{"compound": "InGa₆As₅Bi₂", "space_group": "Imm2, #44", "method": "PBEsol", "mean atomic volume [Å³/atom]": 25.9}
{"compound": "Al7GaP2As6", "space_group": "Pmm2", "method": "r²SCAN", "mean atomic volume [Å³/atom]": 22.2}
{"compound": "Ru₂CuAl₆", "space_group": "C2/m, #12", "method": "vdW-DF-cx", "mean atomic volume [Å³/atom]": 14.0}
{"compound": "ilmenite-type CuVO3", "space_group": "R-3", "system": "+1.5% uniaxial strain along [0001]", "method": "BLYP", "mean atomic volume [Å³/atom]": 10.8}
{"compound": "Hf₂TiSe₆", "space_group": "C2/m, #12", "system": "-1% [010] uniaxial strain", "method": "HSE06+D3", "mean atomic volume [Å³/atom]": 24.3}
{"compound": "MoSeTe", "space_group": "Cm, #8", "system": "-0.5% (100) biaxial strain", "method": "rev-vdW-DF2", "mean atomic volume [Å³/atom]": 22.8}
{"compound": "WAu4", "space_group": "I4/m", "system": "-2% uniaxial strain along [100]", "method": "PBEsol", "mean atomic volume [Å³/atom]": 16.8}
{"compound": "RuNiCu", "space_group": "Imm2", "system": "+0.8% uniaxial strain along [010]", "method": "PBEsol", "mean atomic volume [Å³/atom]": 11.8}
{"compound": "Ba₃CaSn₂O₈", "space_group": "P3̄m1, #164", "method": "HSE06", "mean atomic volume [Å³/atom]": 17.8}
{"compound": "BaPdMnGa", "space_group": "R3m, #160", "method": "LDA", "mean atomic volume [Å³/atom]": 22.4}
{"compound": "CoGe", "space_group": "P6/mmm", "method": "PBEsol", "mean atomic volume [Å³/atom]": 13.4}
{"compound": "BaSrIn2P2", "space_group": "P-3m1", "method": "MS-PBEl", "mean atomic volume [Å³/atom]": 30.0}